First-principles data

ZnSe(111)A on Ag$_3$PSe$_4$(010) by r2SCAN+rVV10 with HSE06 band edges → valence band offset (ZnSe relative to Ag$_3$PSe$_4$) -0.104 eV, conduction band offset (ZnSe relative to Ag$_3$PSe$_4$) 0.910 eV
SrHfO$_3$(001)/Ga$_2$AsP(100) [zincblende (110)] interface by r2SCAN+rVV10 → work of separation 1.29 J/m2, smallest cross-interface atomic separation 1.92 Å, interface dipole Δ -1.22 eV
NaCl(110) on BP(110) by r2SCAN+rVV10 with HSE06 band edges → valence band offset (NaCl relative to BP) -3.76 eV, conduction band offset (NaCl relative to BP) 0.975 eV
SrTe(100)/TiO$_2$(100) (P4$_2$/mnm) interface by r2SCAN+rVV10 → work of separation 0.709 J/m2, smallest cross-interface atomic separation 2.45 Å, interface dipole Δ -1.02 eV
Ca(111)/Hf$_2$S(0001) interface, coincidence cell 2 by r2SCAN+rVV10 → work of separation 2.87 J/m2, smallest cross-interface atomic separation 2.60 Å, work function of Ca minus that of Hf$_2$S -2.86 eV
MgSb$_2$O$_6$(001)/Bi$_2$MgO$_6$(100) interface by r2SCAN+rVV10 → work of separation 2.26 J/m2, smallest cross-interface atomic separation 1.95 Å, interface dipole Δ 0.750 eV
Th$_2$N$_2$Te(102)/Ba$_2$NF(10-14) interface by r2SCAN+rVV10 → work of separation 1.12 J/m2, smallest cross-interface atomic separation 2.34 Å, interface dipole Δ 1.67 eV
AcH$_2$(110)/CsS(101) interface by r2SCAN+rVV10 (remark: this method failed a lab check: work of separation) → work of separation 1.92 J/m2
Fm-3m RbCl(100) on I4/mmm Ca4As2O(001) by r2SCAN+rVV10 with HSE06 band edges → valence band offset (RbCl relative to Ca$_4$As$_2$O) -4.38 eV, conduction band offset (RbCl relative to Ca$_4$As$_2$O) 0.0497 eV
KAlF$_4$(102) on SnSe(100) (Pnma) by r2SCAN+rVV10 with HSE06 band edges → valence band offset (KAlF$_4$ relative to SnSe) -5.90 eV, conduction band offset (KAlF$_4$ relative to SnSe) 2.81 eV
LaCuO$_3$(11-20)/ScS(100) interface, coincidence cell 2 by r2SCAN+rVV10 → work of separation 4.86 J/m2, smallest cross-interface atomic separation 1.85 Å, work function of LaCuO$_3$ minus that of ScS 3.30 eV
PbSb$_2$O$_6$(10-11) on Ta$_3$N$_5$(001) by r2SCAN+rVV10 with HSE06 band edges → valence band offset (PbSb$_2$O$_6$ relative to Ta$_3$N$_5$) -1.27 eV, conduction band offset (PbSb$_2$O$_6$ relative to Ta$_3$N$_5$) -0.293 eV
SrCO$_3$(100) on NdBO$_3$(100), coincidence cell 2 by r2SCAN+rVV10 with HSE06 band edges (remark: 4f levels left out) → valence band offset (SrCO$_3$ relative to NdBO$_3$) -0.244 eV, conduction band offset (SrCO$_3$ relative to NdBO$_3$) -0.264 eV
P63/mmc Nb2GaC(0001) on Pna21 MgSiN2(010) by r2SCAN+rVV10 with HSE06 band edges (remark: this method failed a lab check: a barrier's change between two metals on one substrate) → n-type SBH 2.55 eV, p-type SBH 3.04 eV
IrO2 on Si(001) by DFT (r2SCAN) → interface energy per unit area -4.37 J/m2
ScS(100)/Nb$_3$Ge(100) interface by r2SCAN+rVV10 → work of separation 2.12 J/m2, smallest cross-interface atomic separation 2.44 Å, work function of ScS minus that of Nb$_3$Ge -0.869 eV
Fm-3m CaTe(100) on I4/mcm KInTe2(211) by r2SCAN+rVV10 with HSE06 band edges → valence band offset (CaTe relative to KInTe$_2$) 0.242 eV, conduction band offset (CaTe relative to KInTe$_2$) 0.656 eV
ZnSe(110) on YScO$_3$(001) by r2SCAN+rVV10 with HSE06 band edges → valence band offset (ZnSe relative to YScO$_3$) 1.44 eV, conduction band offset (ZnSe relative to YScO$_3$) -2.52 eV
Pd$_4$Se(100)/cubic ZnS(110) interface by r2SCAN+rVV10 → smallest cross-interface atomic separation 2.34 Å, interface dipole Δ -0.222 eV
CaMoO$_4$(001)/K$_2$PdCl$_4$(001) interface by r2SCAN+rVV10 → work of separation 0.183 J/m2, smallest cross-interface atomic separation 2.75 Å, interface dipole Δ 0.199 eV
GaAs$_{1-x}$Sb$_x$ (x = 0.5)/In$_{0.5}$Al$_{0.125}$Ga$_{0.375}$As interface on InP(001) by HSE06+SOC → conduction band offset (In$_{0.5}$Al$_{0.125}$Ga$_{0.375}$As relative to GaAs$_{0.5}$Sb$_{0.5}$) -0.353 eV, valence band offset (GaAs$_{0.5}$Sb$_{0.5}$ relative to In$_{0.5}$Al$_{0.125}$Ga$_{0.375}$As) 0.436 eV, theoretical band gap of GaAs$_{0.5}$Sb$_{0.5}$ 0.741 eV, theoretical band gap of In$_{0.5}$Al$_{0.125}$Ga$_{0.375}$As 0.825 eV
Ti5Ge3 on Si(001) by r2SCAN with HSE06 band edges → n-type SBH 0.333 eV, p-type SBH 0.786 eV
cubic TaN(100)/MgO(100) interface by r2SCAN+rVV10 → smallest cross-interface atomic separation 2.44 Å, interface dipole Δ 0.804 eV
1L PdSe$_2$/Cd(10-10) interface by r2SCAN+rVV10 with HSE06 band edges (remark: this method failed a lab check: a barrier's change between two contacts, against spectra) → n-type SBH 0.663 eV, p-type SBH 1.58 eV
I-42d ZnGeP2(110) on R-3m RbNdS2(10-11) by r2SCAN+rVV10 → work of separation 0.440 J/m2, smallest cross-interface atomic separation 2.27 Å, interface dipole Δ 2.13 eV
Pm-3m CsBr(110) on Pnma SnSe(100), fit 2 by r2SCAN+rVV10 with HSE06 band edges → valence band offset (CsBr relative to SnSe) -2.00 eV, conduction band offset (CsBr relative to SnSe) 2.58 eV
Pnnm NiSb2(101) on F-43m AlSb(100), fit 2 by r2SCAN+rVV10 with HSE06 band edges (remark: this method failed a lab check: a barrier's change between two metals on one substrate) → n-type SBH 1.05 eV, p-type SBH 0.508 eV
NaI(100) on Cu$_3$AsS$_4$(110) by r2SCAN+rVV10 with HSE06 band edges → valence band offset (NaI relative to Cu$_3$AsS$_4$) -0.981 eV, conduction band offset (NaI relative to Cu$_3$AsS$_4$) 2.52 eV
Pt(111)/Bi$_2$Ru$_2$O$_7$(111) interface by r2SCAN+rVV10 → work of separation 2.02 J/m2, smallest cross-interface atomic separation 2.12 Å, work function of Pt minus that of Bi$_2$Ru$_2$O$_7$ 2.17 eV
BaGeF$_6$(10-10)/monoclinic HfZrO$_4$(001) [ferroelectric hafnia (100)] interface by r2SCAN+rVV10 → work of separation 0.653 J/m2, smallest cross-interface atomic separation 2.30 Å, interface dipole Δ -0.688 eV
interface between Mo(110) and MoN(10−11) by r2SCAN+rVV10 → work of separation 4.90 J/m2, W$_{adh}$ (upper limit 2 × metal surface energy) 4.90 J/m2, Young–Dupré contact angle 63.1 deg, interfacial distance 1.71 Å
Ta$_3$N (C2/c) by DFT (r2SCAN) → work of adhesion to the (001) face of MgO calculated with the r²SCAN meta-GGA 1.21 J/m2, r2SCAN adhesion-to-cohesion ratio on the (001) surface of MgO 0.22